Simulation summary

TiSnS2Se2, sheet by DFT (PBEsol) -> D(E) averaged from about 0.2 eV below to about 0.2 eV above E<sub>F</sub> 0.180 states/eV per atom
MoReS<sub>2</sub>Se<sub>2</sub> [Cm, monoclinic], biaxially strained by -0.8% in the (100) plane by LAK -> D(E) averaged from about 0.2 eV below to about 0.2 eV above E<sub>F</sub> 0.382 states/eV per atom
YPt<sub>2</sub>InP [P4/nmm, tetragonal] by LDA+SOC -> D(E) averaged from about 0.2 eV below to about 0.2 eV above E<sub>F</sub> 0.628 states/eV per atom
YMnSi [P4/nmm, tetragonal] by DFT (PBE) -> D(E) averaged from about 0.2 eV below to about 0.2 eV above E<sub>F</sub> 0.772 states/eV per atom, spin polarisation near the Fermi level -41.11 %, largest single-site spin moment (m<sub>max</sub>) 1.953 μB
ordered InAs<sub>0.5</sub>Sb<sub>0.5</sub> [P-4m2, tetragonal] by LDA (VWN) -> D(E) averaged from about 0.2 eV below to about 0.2 eV above E<sub>F</sub> 0.433 states/eV per atom
VRuO4 [Cmmm] by DFT (r2SCAN) -> D(E) averaged from about 0.2 eV below to about 0.2 eV above E<sub>F</sub> 0.510 states/eV per atom
IrCoSi4 [P4/mmm] by r2SCAN+rVV10 -> D(E) averaged from about 0.2 eV below to about 0.2 eV above E<sub>F</sub> 0.286 states/eV per atom
YHfRu<sub>2</sub> [P4/mmm, tetragonal] by revTPSS -> D(E) averaged from about 0.2 eV below to about 0.2 eV above E<sub>F</sub> 0.403 states/eV per atom, Fermi velocity averaged over the Fermi surface 6.980 10⁵ m/s